tetragonal TiRuRhSb (I-4m2, tetragonal) was studied in r²SCAN, where its density of states at the Fermi level equals 0.19 per eV per atom. trigonal CdRu2O6 (P-31m, trigonal) was studied in HSE, where its calculated smallest direct gap equals 1.86 eV. Nb6Al7 (R-3m) was studied in r²SCAN, where its real part ε1 of the complex permittivity for 633 nm light equals 0.39 and its imaginary part of the relative permittivity at 633 nm equals 25. Within r²SCAN, orthorhombic Zn2Ga10Sn (Fmmm, orthorhombic) is found to have an average Bader charge of Zn of 0.01 e, an average Bader charge of Ga of -0.02 e and an average Bader charge of Sn of 0.14 e. LaY4Au5 (P4/mmm) was studied in r²SCAN, where its unscreened free-carrier plasma energy ħω_p equals 4.79 eV, its lowest unscreened intraband plasma energy over electric-field directions equals 3.29 eV, its lowest plasmon energy equals 11.95 eV, its −Re(ε)/Im(ε) at a wavelength of 633 nm equals 0.49, its solar absorptance of an opaque sample equals 38 % and its T_lum (film thickness 10 nm) equals 46 %. monoclinic K2MnI2Br4 (C2/m, monoclinic) was studied in r2SCAN+U+rVV10, where its electron occupation of the 3p subshell per potassium atom equals 6.0, its occupied K 3p band centre relative to EF equals -12.67 eV, its electron occupation of the 3d subshell per manganese atom equals 5.2, its occupied Mn 3d band centre relative to EF equals -4.11 eV, its electron occupation of the 5p subshell per iodine atom equals 5.3 and its occupied I 5p band centre relative to EF equals -1.29 eV. K2CeTbTe4 (P2/m) was studied in r2SCAN+rVV10, where its electron effective mass equals 11.00 m_e. cubic perovskite PbMnO3 was studied in r2SCAN+U, where its unscreened free-carrier plasma energy ħω_p equals 3.29 eV, its lowest plasmon energy equals 11.11 eV, its solar absorptance of an opaque sample equals 65 %, its T_lum (film thickness 10 nm) equals 74 % and its avg. Im ε_inter for λ from 800 to 2500 nm equals 9.3. Within r2SCAN+rVV10, triclinic C22H27CoO6Ti (P1, triclinic) is found to have a ΔHf of -0.29 eV/atom. Within r²SCAN, monoclinic Sr6ON2F3 (C2/m, monoclinic) is found to have a stiffness coefficient c11 of 127 GPa, a stiffness coefficient c12 of 36.2 GPa, a stiffness coefficient c13 of 31.9 GPa, a stiffness coefficient c22 of 95.8 GPa, a stiffness coefficient c23 of 23.2 GPa and a stiffness coefficient c33 of 119 GPa. Rb2CeTbSe4 (P2/m) was studied in r2SCAN+rVV10, where its first-neighbor distance r(Tb–Se) equals 2.90 Å, its first-neighbor distance r(Ce–Se) equals 2.98 Å and its first-neighbor distance r(Rb–Se) equals 3.39 Å. Within r²SCAN, tetragonal Cu2AuSiS4 (I-42m, tetragonal) is found to have a Cu-site Vzz of -0.71 ×10²¹ V/m², an asymmetry parameter of the electric field gradient at Cu of 0.00, a magnitude of the Cu quadrupole coupling constant of 3.77 MHz, a maximum copper nuclear quadrupole resonance (NQR) frequency of 1.89 MHz, a Si-site Vzz of -0.39 ×10²¹ V/m² and an asymmetry parameter of the electric field gradient at Si of 0.00. Within r²SCAN, rhombohedral GaMo4Se8 is found to have an E_above_hull of 13 meV per atom, a cohesive energy of the solid of 4.21 eV/atom and a crystal density of 6.69 g/cm^3. orthorhombic Ca2SbF (Cmce, orthorhombic) was studied in r2SCAN+rVV10, where its electron effective mass equals 1.00 m_e. Within r2SCAN+rVV10, tetragonal RbKSnCl4 (I4mm, tetragonal) is found to have a Rb-site Vzz of -2.31 ×10²¹ V/m², an asymmetry parameter of the electric field gradient at Rb of 0.00, a magnitude of the Rb quadrupole coupling constant of 7.47 MHz, a maximum rubidium nuclear quadrupole resonance (NQR) frequency of 3.73 MHz, a K-site Vzz of -1.38 ×10²¹ V/m² and an asymmetry parameter of the electric field gradient at K of 0.00. Within r²SCAN, CsNiH3 (P63/mmc) is found to have a first-neighbor distance r(Ni–H) of 1.68 Å and a first-neighbor distance r(Cs–H) of 3.15 Å.